Computed values

When In$_6$GaSb$_7$ (R3, no. 146) is calculated with DFT-PBEsol, the V/N is 33.7 Å3/atom. We ran DFT-PBEsol on Rb$_2$AgRhF$_6$ (Fm-3m, no. 225) and found that its electron band mass is 0.92 m₀. We ran DFT (LDA) on SbAlPAs (Pmm2, no. 25) and found that its density of electronic states g(E) within roughly 0.2 eV on either side of the Fermi level is 0.250 states/eV per atom. We ran LAK on In$_4$Ga$_2$N$_3$As$_3$ (P-4m2, no. 115) and found that its calculated band gap is 0.00 eV. When Sn$_2$H$_2$Cl$_4$ (P2$_1$/c, no. 14) is calculated with GLLB-SC, the hole effective mass m$_h$* harmonically averaged over directions is 1.995 m₀. We ran BLYP on BaLiPt (P4/nmm) (remark: doubtful) and found that its density of electronic states g(E) within roughly 0.2 eV on either side of the Fermi level is 0.508 states/eV per atom. When cadmium metatantalate (P4$_2$/mnm, no. 136) is calculated with BEEF-vdW, the V/N is 12.9 Å3/atom. We ran DFT-HSE06 on wurtzite magnesium selenide (P6$_3$mc, no. 186) and found that its calculated band gap is 3.64 eV. In the lab, MgSe (zinc blende, F-43m) shows a band gap of 4.05 eV (300 K). We ran DFT-PBEsol on ilmenite-type CuVO$_3$ (R-3, no. 148) (+3% axial strain in the [0001] direction) and found that its total energy per atom referenced to zero strain is 3.784 meV/atom and its uniaxial normal stress (compression negative) is 4.631 GPa. When CH4N2Se (P-421m) (+1% biaxial strain in the (001) plane) is calculated with r2SCAN+D3(BJ), the calculated smallest direct gap is 3.914 eV. When Mg$_3$RuAu$_2$ (P4/mmm, no. 123) is calculated with DFT-r2SCAN, the bulk modulus B$_0$ is 106 GPa. We ran OFR2 on HfFe6Ir (P4/mmm) and found that its total magnetic moment per atom is 1.75 μB per atom. We ran DFT-PBEsol on Li$_5$Ir$_6$Al (Immm, no. 71) and found that its lowest zone-centre optic mode frequency (negative when imaginary) is -46.95 cm-1. We ran DFT-r2SCAN on Mg2C3 (Pnnm) (-1% biaxial strain in the (001) plane) (remark: doubtful) and found that its hole effective mass m$_h$* harmonically averaged over directions is 1.266 m₀. We ran DFT (LDA) on In2BiSe (R-3m) and found that its V/N is 26.1 Å3/atom. We ran DFT-r2SCAN on distorted 1T-niobium(IV) telluride (+2.25% axial strain in the [010] direction) and found that its density of electronic states g(E) within roughly 0.2 eV on either side of the Fermi level is 0.409 states/eV per atom, its total energy per atom referenced to zero strain is 3.068 meV/atom and its uniaxial normal stress (compression negative) is 1.647 GPa.